Simulation summary

Q: What does vdW-DF-cx give for the (10-10) surface of Hf3RhAu2Al3 [P-62m] (17.3 Å film) (remark: doubtful: it includes the strain energy of another functional's geometry)?
A: The surface formation energy is 2.36 J/m².

Task: estimate the TASK result for the (100) surface plane of Na2KP [Pmmn] (19.6 Å film).
Answer: valence band maximum below the vacuum level 2.83 eV

Q: What does BEEF-vdW give for Zn3AuMg4 [R-3m]?
A: The calculated band gap is 0.00 eV.

Task: estimate the HSE06 result for La2CuAuIn6 [Amm2].
Answer: volume 24.8 A^3/atom

Task: estimate the r2SCAN result for the (010) surface of RbInP [C2/m] (8.3 Å film).
Answer: surface formation energy 0.50 J/m²

Q: What does SevenNet-l3i5 (machine-learned potential) give for a neutral V(K) center (site 1 of 2) in K2RbSbBr6 [R3] (40-atom cell, from the pure elements)?
A: The energy of formation is 3.00 eV.

Task: estimate the r2SCAN result for the (101) surface of HfTaAg [P4/nmm] (12.8 Å film).
Answer: average nearest-neighbor distance 2.821 Å, vertical distance between the film's topmost and bottommost nuclei 11.89 Å and smallest interatomic separation 2.673 Å

Task: estimate the r²SCAN+rVV10 result for ordered InAs0.4Sb0.6 [Cm].
Answer: calculated E_LUMO − E_HOMO 0.000 eV

Task: estimate the r2SCAN result for TaLaBa2O6 [R-3].
Answer: cell length a 6.156 Å and c-axis lattice parameter 14.80 Å

Task: estimate the vdW-DF3-opt2 result for MgCaSrAsSb [Cmc21] (remark: doubtful: it includes the strain energy of another functional's geometry).
Answer: formation energy -1.06 eV/atom

Q: What does PBEsol give for Al5Ni2PtCo2 [P4/mmm]?
A: The lowest optical phonon frequency at Γ (imaginary shown as negative) is 64.95 cm⁻¹.

Q: What does r2SCAN give for Sr substituting for La (6-fold site) in La3Pt9AlB2 [P-3m1] (1 in 6) (remark: doubtful: the cell, or its vacuum, may be too small for this result)?
A: The average bond length at the dopant site (6 nearest neighbors) is 3.050 Å.

Q: What does TM give for LiFe2P2 [Fmmm]?
A: The density of states within about 0.4 eV of the Fermi energy is 0.628 states/eV per atom.

Q: What does MACE-MPA-0 (machine-learned potential) give for ZnCr4V5 [P4/mmm]?
A: The bulk modulus B_0 is 200 GPa.

Task: estimate the PBEsol result for the (11-20) surface of Co3Pt2NiSi3 [P3m1] (3.8 Å film).
Answer: workfunction 5.07 eV

Task: estimate the rMS-RPBEl result for the (0001) surface plane of Al3Zn2 [P-3m1] (11.5 Å film) (remark: doubtful: it includes the strain energy of another functional's geometry).
Answer: surface formation energy 0.73 J/m²